HSE06+D3(BJ) run on ScGaTe3 in Cmc21 finished: calculated energy band gap = 0.81 eV
DFT-LDA run on ThOHF in R-3m finished: calculated energy band gap = 3.93 eV
HSE12s run on Zn2AlGa3O8 in R-3m finished: calculated energy band gap = 5.18 eV
N12-SX run on NiSnF6 in R-3 finished: calculated energy band gap = 5.44 eV
r2SCAN+D3(BJ)-ATM run on In3GaSe2S2 in R3m, +2% biaxial strain in the (0001) plane, other dimensions held finished: calculated energy band gap = 0.81 eV
HSE run on In6Al2O in Fm-3m finished: calculated energy band gap = 0.00 eV
r2SCAN+D3(BJ) run on K2NaH2F in Cm, biaxially strained by +2.4% in the (001) plane finished: calculated energy band gap = 3.65 eV
HSE run on HfNbW2C4 in Pmm2 finished: calculated energy band gap = 0.00 eV
HSE run on RbBrF2 in P63/mmc, under +0.75% shear between [0001] and [1-100] finished: calculated energy band gap = 4.63 eV
r²SCAN run on KAgF2 in P63/mmc, -3% biaxial strain in the (11-20) plane finished: calculated energy band gap = 2.11 eV
r²SCAN run on Zn2SeSF2 in P1 finished: calculated energy band gap = 2.22 eV
HSEsol run on BaPtTe in P63/mmc finished: calculated energy band gap = 0.00 eV